DFT results

1. amorphous Ga-Zn oxide (Ga:Zn = 1:5), nearest metal to an H on metal at an O vacancy holding one H (charge +1): HSE06 on r2SCAN geometries (remark: such values missed their lab check; a learned potential made the glass; some sites include a lasting rearrangement of the glass) average magnitude of C_Q(⁶⁷Zn) over 12 such Zn sites 19.3 MHz, smallest absolute ⁶⁷Zn quadrupole coupling constant C_Q among 12 sites occupied by Zn 4.1 MHz, largest absolute ⁶⁷Zn NQCC (C_Q) of 12 sites with Zn in that position 33.1 MHz, 1σ width of the distribution of zinc-67 quadrupolar coupling (C_Q) magnitudes over 12 Zn sites 7.5 MHz, ⁷¹Ga nuclear quadrupole coupling constant C_Q (mean absolute value, 10 sites with Ga in that position) 13.6 MHz, lowest absolute value of e²qQ/h (C_Q) for ⁷¹Ga among 10 such sites occupied by gallium 7.6 MHz
2. non-crystalline Ga-Zn oxide of metal composition Ga:Zn = 1:1, nearest metal to an H on metal at an O vacancy holding one H (charge -1; with two electrons trapped on metals): LAK on r2SCAN geometries (remark: such values missed their lab check; a learned potential made the glass; some sites may ionize in a larger cell; some sites aren't minima in HSE06; some sites include a lasting rearrangement of the glass) average magnitude of C_Q(⁶⁷Zn) over 11 such Zn sites 27.0 MHz, smallest absolute ⁶⁷Zn quadrupole coupling constant C_Q among 11 sites occupied by Zn 16.7 MHz, largest absolute ⁶⁷Zn NQCC (C_Q) of 11 sites with Zn in that position 42.0 MHz, 1σ width of the distribution of zinc-67 quadrupolar coupling (C_Q) magnitudes over 11 Zn sites 7.2 MHz